First-principles data

DFT-r2SCAN predicts that VAu₃ (No. 221) (in the VRh₃ lattice) has a compression modulus of 460 GPa.
DFT-PBEsol predicts that Ag₂Cu₅ (No. 166) has a compression modulus of 147 GPa.
PET-OMat-S (machine-learned potential) gives CaNiSi2 (Cmcm) a compression modulus of 91 GPa.
DFT-PBEsol gives PdCu4Ni2 (P-1) a compression modulus of 191 GPa.
PET-OMAD-S (machine-learned potential) predicts that ZrGaZn₂ (No. 139) has a compression modulus of 93 GPa.
DFT-PBEsol predicts that rocksalt SrO (remark: doubtful) has a compression modulus of 94 GPa. Experimentally, it has a bulk modulus of 91.21 GPa (rock salt, single crystal, 298 K, adiabatic, ultrasonic pulse).
MACE-MPA-0 (machine-learned potential) gives CrPd2Ag6 (C2/m) a compression modulus of 99 GPa.
PET-MAD-S 1.6 (machine-learned potential) gives Ca₂AgBiTe₄ (No. 10) a compression modulus of 42 GPa.